First-principles data

r2SCAN+U predicts that Zn3Fe4Mo6O24 [P-1] has a m*h (17° off [111]) of 2.3 m0, a m*h (20° off [1−11]) of 8.9 m0 and a m*h (18° off [11−1]) of 17 m0.

r2SCAN+rVV10 predicts that La6As5F [C2/m] (remark: metallic, and in good metals electrons carry most of the heat) has a ratio of bulk modulus to shear modulus of 1.72, a speed of sound (longitudinal) of 4.39 km s⁻¹, a transverse sound velocity of 2.51 km s⁻¹, an average sound speed v_avg of 2.79 km s⁻¹, a T_Debye of 274 K and a κ_min of 0.57 W m-1 K-1.

r2SCAN meta-GGA predicts that Mo6SbS8 [R-3] has a lightness (L*) of 72, an a* coordinate in CIELAB color space of -2, a CIE 1976 b* coordinate of -3 and a C* value in CIELAB color space of 4.

r2SCAN+rVV10 gives C15H15N3OS [P-1] a hole effective mass at 19° from the a axis of 9.9 m0, a m*h (8° off [1−1−1]) of 24 m0 and a m*h (14° off [1−11]) of 47 m0.

r2SCAN meta-GGA predicts that Tl3O4 [Fd-3m] has a minimum Tl–O interatomic distance of 2.30 Å.

r2SCAN meta-GGA gives LaCu4Ga [F-43m] a G-modulus of 32.3 GPa, a Young modulus of 87.8 GPa, a Poisson ratio (ν) of 0.36, a D_calc of 8.13 g/cc, a bulk modulus (K) of 104 GPa and a universal anisotropy of 0.38.

r2SCAN meta-GGA predicts that Ag3ScF6 [P6322] (remark: elastically unstable) has a C11 of 47.3 GPa, a C12 of 55.4 GPa, a C13 of 61.0 GPa, a C33 of 92.4 GPa and a C44 of 11.7 GPa.

r2SCAN shifted to the HSE06 gap predicts that BiCdVO5 [Pna21] has an index of refraction for a-polarized light (589 nm) of 2.25, a n (E ∥ b, λ = 589 nm) of 2.24 and a refractive index nc at 589 nm of 2.23.

r2SCAN+rVV10 predicts that RbAgAl2I8 [P-3] has an atomic volume of 39.2 Å^3/atom.

r2SCAN+rVV10 predicts that C26H20Mn2N4O12P2 [P-1] has an effective mass mn* for electrons 12° away from [110] of 1.6 m0 and an effective electron mass at 19° to the a direction of 2.7 m0.

r2SCAN+rVV10 predicts that GaNb4Te6Se2 [Imm2] has a minimum Nb–Se interatomic distance of 2.52 Å, a minimum Ga–Te interatomic distance of 2.60 Å and a minimum Nb–Te interatomic distance of 2.73 Å.

r2SCAN meta-GGA predicts that LiLa2HO3 [Immm] has a mean atoms-in-molecules (AIM) basin volume for Li of 2.7 Å³, a mean atoms-in-molecules (AIM) basin volume for La of 17.9 Å³, a mean atoms-in-molecules (AIM) basin volume for O of 13.6 Å³ and a mean atoms-in-molecules (AIM) basin volume for H of 7.8 Å³.